At the RPBE ΔSCF on r2SCAN+rVV10 geometries level, a surface Ta atom (bonded to 2 H and 10 Ta, and to 2 C of the adsorbate; 0.2 Å above the adsorbate-free surface's top heavy atom) beside reacted MgCp2 (split into C10H8Mg (on Ta) and 2 × H (on Ta)) on clean Ta(110) surface (surface concentration Γ = 0.81 nm⁻²) (remark: its lab check passed, but had no case like this; other products may be lower) shows a core-level Ta 4f7/2 binding energy (from the Fermi level, calibrated to one measured line) of 22.35 eV and a core-level Ta 4f7/2 binding-energy shift (relative to the substrate's own line) of 0.78 eV.